orthorhombic B₂TiW (Amm2, #38), (110)-oriented surface, 6.6 Å film by rVV10 => electron work function 4.55 eV
Y4Ge2N (I4/mmm), (001) surface, 22.6 Å film by optB88-vdW => electron work function 2.91 eV
monoclinic Ga₂Ni₅Pt₂ (C2/m, #12), (100)-oriented surface, 10.5 Å film by BLYP => electron work function 4.27 eV
tetragonal AgHfPd₂ (P4/mmm, #123), (110)-oriented surface, 9.6 Å film by HSE06 => electron work function 4.35 eV
hexagonal GaIrSc (P-62m, #189), (10-10)-oriented surface, 18.2 Å film by PBEsol => electron work function 3.61 eV
tetragonal RhSi₂Ti₂ (P4/mbm, #127), (100)-oriented surface, 9.1 Å film by PBEsol => electron work function 4.21 eV
hexagonal KNa₂ (P6₃/mmc, #194), (10-10)-oriented surface, 6.3 Å film by PBEsol => electron work function 2.53 eV
cubic AlCuIrNb (F-43m, #216), (110)-oriented surface, 4.3 Å film by PBEsol => electron work function 4.52 eV
tetragonal Nb₂RuTa₂ (I4/mmm, #139), (110)-oriented surface, 9.0 Å film by r2SCAN+rVV10 => electron work function 4.62 eV
tetragonal InMg₂SnSr (I4mm, #107), (100)-oriented surface, 4.7 Å film by r2SCAN+SOC => electron work function 3.43 eV
Mg2Ir2Si (P4/mbm), (100) surface, 12.2 Å film by r2SCAN => electron work function 4.05 eV
rhombohedral C₄Ta₃Ti (R-3m, #166), (11-20)-oriented surface, 6.2 Å film by optPBE-vdW => electron work function 4.41 eV
monoclinic Ir₂Lu₅ (C2/c, #15), (001)-oriented surface, 7.0 Å film by HSE06 => electron work function 3.19 eV
orthorhombic AuInLa₃Mg₂Pt₂ (Amm2, #38), (010)-oriented surface, 19.7 Å film by v2-sregTM => electron work function 2.85 eV
hexagonal MgSn₅ (P-62m, #189), (10-10)-oriented surface, 9.8 Å film by r2SCAN => electron work function 3.94 eV
trigonal Au₂CaSn₂Sr (P-3m1, #164), (11-20)-oriented surface, 4.8 Å film by r2SCAN => electron work function 3.43 eV
trigonal AlCo₄W (P-3m1, #164), (10-10)-oriented surface, 12.0 Å film by r2SCAN+rVV10 => electron work function 4.56 eV
Rh2Ga5 (C2/c), (001) surface, 7.1 Å film by HSE06 => electron work function 4.33 eV
Mo₂NiRu, (100)-cut slab, about 8 Å thick ({110} on the underlying tetragonal axes), with Cu for the outermost Ni by r2SCAN => electron work function 4.38 eV
tetragonal MgSr₂Zn (P4/mmm, #123), (110)-oriented surface, 11.0 Å film by r2SCAN+SOC => electron work function 2.64 eV
tetragonal Ga₂IrTi₅ (I4/mmm, #139), (100)-oriented surface, 6.8 Å film by MS1 => electron work function 4.42 eV
monoclinic Ba₅Mg (C2/m, #12), (100)-oriented surface, 13.6 Å film by r2SCAN => electron work function 2.37 eV
monoclinic CuNb₂Se₆ (C2/m, #12), nanosheet, 2 layers by optB88-vdW => electron work function 5.21 eV
monoclinic Co₂La₆N (C2/m, #12), (110)-oriented surface, 3.7 Å film by r2SCAN => electron work function 2.30 eV
La3ZnIn2 (P-3m1), (10-10) surface, 9.4 Å film by HISS => electron work function 3.22 eV
orthorhombic Zn₃Zr₂ (Fdd2, #43), (100)-oriented surface, 4.6 Å film by PBEsol => electron work function 4.26 eV
cubic BaIr₂ (P4₃32, #212), (001)-oriented surface, 5.0 Å film by LDA => electron work function 2.63 eV
trigonal NiPt (P3m1, #156), (11-20)-oriented surface, 5.3 Å film by HSE06 (remark: doubtful) => electron work function 4.65 eV
Nb2MoZn (P4/mmm), (110) surface, 9.2 Å film by r2SCAN+SOC => electron work function 4.70 eV
tetragonal CuInSn (P4₂/mmc, #131), (101)-oriented surface, 7.3 Å film by HSE06 => electron work function 4.14 eV
hexagonal InN₂SbTi₄ (P-6m2, #187), (11-20)-oriented surface, 6.3 Å film by PBEsol => electron work function 3.73 eV
orthorhombic B₄Nb₂Sc (Immm, #71), (010)-oriented surface, 8.4 Å film by r2SCAN => electron work function 4.25 eV